First-principles data

Q: What does r²SCAN+rVV10 give for the reaction GeH3CH3(g) → GeH2CH3* + H* (dissociative adsorption) at facing atoms of two dimer rows (bare Si and bare Si) on clean Si(001) 2×1 (2.36 nm² cell) (remark: this method missed its lab check on barriers; a state with two lone dangling bonds may have a lower, spin-polarized form; the saddle may be that of another motion)?
A: The ΔE‡ (from the adsorbed state) is 0.06 eV, the ETS − E(separated reactants) is -0.61 eV and the backward reaction barrier is 1.67 eV.

Task: estimate the RPBE//r²SCAN+rVV10 result for the reaction AsH3(g) → AsH2* + H* (dissociative adsorption; AsH2 goes to the Ga atom and H to the P atom) at two bonded surface atoms (bare Ga and bare P) on GaAs(110) surface without adsorbates (1.35 nm² cell) (remark: r2SCAN+rVV10 missed its lab check on barriers; the saddle may be that of another motion).
Answer: activation barrier relative to an intermediate 1.02 eV, ETS − E(separated reactants) 0.81 eV and reverse activation energy from an intermediate 0.47 eV